Simulation summary

CoPt3Cu3 (Imm2), +2.25% biaxial strain in the (001) plane, other dimensions held by PBEsol => magnetic moment 0.32 μ_B/atom
cubic Ni2CuAg (F-43m, no. 216) by r2SCAN+rVV10 => magnetic moment 0.22 μ_B/atom